{"compound": "BaCaCdPAs", "space_group": "Cmc21", "method": "r²SCAN", "lattice constant a [Å]": 4.400, "lattice constant b [Å]": 17.51, "lattice constant c [Å]": 7.192, "density [g/cm³]": 4.743, "mean distance to the nearest neighbour [Å]": 2.833, "shortest distance between two atoms [Å]": 2.628}
{"compound": "Mg2ZnO3", "space_group": "P4/nmm", "system": "(001) surface, 12.7 Å film", "method": "PBEsol+D3(BJ)", "remark": "doubtful: it includes the strain energy of another functional's geometry", "surface energy [J/m²]": 1.53}
{"compound": "MgCdZn2Te4", "space_group": "Fmm2, no. 42", "method": "PBEsol", "volume [Å³ per atom]": 30.6}
{"compound": "Hf2GaC", "space_group": "R-3m", "system": "(11-20) surface, 4.9 Å film", "method": "r²SCAN", "work function [eV]": 3.52}
{"compound": "BaSrCrNbO6", "space_group": "F-43m, no. 216", "method": "PBEsol", "remark": "not the ground state", "bulk modulus [GPa]": 178}
{"compound": "LaRuIrB2", "space_group": "I-4m2", "system": "(100) surface, 7.8 Å film", "method": "r2SCAN+SOC", "density of states within about 0.2 eV of the Fermi level [states/eV per atom]": 0.483}
{"compound": "PtZn3", "space_group": "I4/mmm, no. 139", "method": "LDA", "density of states within about 0.2 eV of the Fermi level [states/eV per atom]": 0.231, "mean Fermi velocity [10⁵ m/s]": 9.773}
{"compound": "(100) Y4BiTe3 surface", "space_group": "I4/mmm, no. 139", "system": "d_slab = 9.2 Å", "method": "r²SCAN", "computed band gap [eV]": 0.00}
{"compound": "tetragonal strontium titanium oxide", "system": "lead dopant on a strontium site, site fraction 1/8", "method": "vdW-DF", "remark": "doubtful: it includes the strain energy of another functional's geometry", "substitution energy [eV]": 4.75}
{"compound": "(110) Nb3Ru surface", "space_group": "Cmcm, no. 63", "system": "d_slab = 10.4 Å", "method": "PBEsol", "surface energy [J/m²]": 3.08}
{"compound": "Co2Ni3", "space_group": "I4/mmm, no. 139", "method": "r2SCAN+rVV10", "net magnetic moment [μB per atom]": 1.16}
{"compound": "(010) Cu2ZnSiS3Se surface", "space_group": "Cm, no. 8", "system": "d_slab = 11.1 Å", "method": "PBEsol", "electron affinity [eV]": 4.02}